We ran r²SCAN on Mg2Ir3PdSi4 [P-4m2, #115] and found that its mean Bader charge (Mg) is 1.65 e, its mean Bader charge (Ir) is -2.43 e, its mean Bader charge (Pd) is -0.76 e and its mean Bader charge (Si) is 1.19 e.
We ran r2SCAN+rVV10 on Sr2AgTe3 [Cmcm] and found that its absorption of a small sphere in water (400 to 700 nm) is 2.2 μm²/μm³ and its absorption of a small sphere in water (700 to 1350 nm) is 16 μm²/μm³.
When Sc(BH4)3 [Fm-3c, #226] is calculated with r²SCAN, the r2SCAN gap without the coupling is 3.97 eV.
We ran r²SCAN on Rb3(B12H12)Br [R-3m, #166] and found that its calculated least direct gap is 5.48 eV.
When Y2Rh4Ga5 [Fmmm, #69] is calculated with r²SCAN, the mean Bader charge (Y) is 1.77 e, the mean Bader charge (Rh) is -1.06 e and the mean Bader charge (Ga) is 0.15 e.
When K2TiAt6 [Fm-3m, #225] is calculated with r2SCAN+rVV10, the mean Bader basin volume (K) is 25.8 Å³, the mean Bader basin volume (Ti) is 11.3 Å³ and the mean Bader basin volume (At) is 53.2 Å³.
We ran r²SCAN on Pd2PtAu [R-3m, #166] and found that its absorption of a small sphere in water (400 to 700 nm) is 15 μm²/μm³ and its absorption of a small sphere in water (700 to 1350 nm) is 3.2 μm²/μm³.
When SrFe2F6 [C2/m, #12] is calculated with r2SCAN+U, the electron density of states mass is 0.34 m_e, the effective density of conduction states at 300 K is 5e+18 per cm³, the distance to the next conduction band of its spin is 3.42 eV, the distance to the conduction bottom of the other spin is 0.38 eV, the hole mass is 23 m_e and the hole density of states mass is 14 m_e.
When Sc3SiTe2 [C2/m, #12] is calculated with r²SCAN, the elastic constant (C44) is 53.1 GPa, the elastic constant (C55) is 53.4 GPa, the elastic constant (C66) is 45.5 GPa, the elastic constant (C15) is -13.8 GPa, the elastic constant (C25) is 14.3 GPa and the elastic constant (C35) is -0.1 GPa.
We ran r²SCAN on HfPd8Al2 [Immm, #71] and found that its resistivity times mean free path along worst axis is 18.2 ×10⁻¹⁶ Ω m².
We ran r²SCAN on Sc2Sb [P4/nmm, #129] and found that its formation energy is -0.9 eV per atom.
When CrRhTe4 [P2/m] is calculated with r2SCAN+rVV10, the elastic constant (C46) is 9.3 GPa.
We ran r²SCAN on MgNi2In2 [Pmmn, #59] and found that its elastic constant (C44) is 44.3 GPa, its elastic constant (C55) is 45.3 GPa and its elastic constant (C66) is 32.7 GPa.
We ran r²SCAN on V4Fe [C2/m, #12] and found that its colour CIELAB (L*) is 81, its colour CIELAB (a*) is 2, its colour CIELAB (b*) is 3 and its colour CIELAB (C*) is 3.
When HfPd6Ga [P4/mmm] is calculated with r²SCAN, the quadrupole coupling size (Ga) is 3.16 MHz and the highest NQR line (Ga) is 1.58 MHz.
When CsHgAsCl6 [P312, #149] is calculated with r2SCAN+rVV10 shifted to the HSE06 gap, the refractive index at long wavelengths is 1.89, the electronic permittivity is 3.57, the refractive index at 589 nm is 1.96, the birefringence at long wavelengths is 0.020, the birefringence at 589 nm is 0.027 and the Abbe number is 18.